DFT results

With PBEsol, we obtain for Be substituting for Si (12-fold site) in TiSi2 [C2/c] (1 in 20) an energy of substitution of 0.2 eV. With optB88-vdW, we obtain for the (010) surface of Sr2CaIr [Pnma] (14.5 Å film) (remark: doubtful: it includes the strain energy of another functional's geometry) a surface energy of 0.5 J m⁻². Calculations on Zn₂In₂O₅ [R3m] with PBEsol+D3 yield an atomic volume of 13 A^3/atom. With r2SCAN, we obtain for a sheet of Ga2SeS an ionization potential of 6.2 eV. Calculations on a (1 1 0)-oriented surface of ZnSnBi₂ [I4̄2d] (slab thickness = 4.6 Å) with HSE06 yield an ionization potential of 4.7 eV. With HSE06, we obtain for Cd substituting for Ag in Au3Ag2Bi3 [P63/mcm] (1 in 8) a density of states N(E) averaged over approximately EF ± 0.4 eV of 0.324 states/eV per atom. With HSE06+D3(BJ), we obtain for a sheet of HfSTe [P2/m] (1 layer) a calculated electronic band gap of 0.0 eV. Calculations on Zr₂TiFe₂Cu [I4/mmm] with PBEsol yield an atomic volume of 15 A^3/atom. With r2SCAN, we obtain for a (1 0 0)-oriented surface of SrAc₂S₂H₄ [I4/mmm] (slab thickness = 4.2 Å) an E_vac − E_CBM of 1.7 eV. With BEEF-vdW, we obtain for Ba₂Y₂Bi₂S [I4/mmm] (remark: doubtful: it includes the strain energy of another functional's geometry) an E_form of -1.2 eV atom⁻¹. With LDA, we obtain for substitutional Bi on the As site (Bi(As)) (site 3 of 5) in In₄Ga₄P₃As₅ [Pm] (1-in-10 replacement) (remark: doubtful: it includes the strain energy of another functional's geometry) an energy of substitution of 1.0 eV. Calculations on a neutral Ge monovacancy (V(Ge)) in Ca₃RhGa₃Ge₂ [P6̄2m] (supercell size: 27 atoms) with PBEsol+DMFT yield a maximum dynamically screened moment of a d shell in the paramagnetic state of 0.018 μ_B and a largest instantaneous d-shell magnetic moment of 1.108 μ_B. Calculations on a neutral O monovacancy (V(O)) (site 3 of 5) in Zr₂O [P312] (supercell size: 36 atoms) with r2SCAN+D3(BJ) yield a density of states N(E) averaged over approximately EF ± 0.4 eV of 0.441 states/eV per atom. With HSE06, we obtain for a (1 0 0)-oriented surface of SrFeB [P4/nmm] (slab thickness = 5.5 Å) a density of states N(E) averaged over approximately EF ± 0.2 eV of 0.309 states/eV per atom, a spin polarization ratio near the Fermi energy of 37.67 % and a largest local magnetic moment (spin contribution) of 2.327 μ_B. Calculations on a (112̄0)-oriented surface of BaCaAg₂Zn₂ [P3̄m1] (slab thickness = 7.0 Å) with r2SCAN yield a surface energy of 0.7 J m⁻². With r2SCAN, we obtain for W substituting for Zn in kesterite Cu2ZnGeS4 [I-4] (1 in 4) a total spin moment per cell of 0.002 μ_B and a largest local magnetic moment (spin contribution) of 0.000 μ_B.